Computed values

HfSiO$_4$ [No. 141], Hf vacancy defect adjacent to F on the O site (Vac$_{\mathrm{Hf}}$–F$_{\mathrm{O}}$), charge 0, spin 1/2, about C1 symmetry, nucleus: O with 1 Si at 1.61 Å and 2 Hf at 2.13 to 2.27 Å, 2.73 Å from the atom with the most spin; hybrid DFT (HSE06) (remark: this charge is never the stable one; the sign means little, as η is near 1); ¹⁷O quadrupole coupling constant -2.78 MHz; asymmetry parameter η 0.94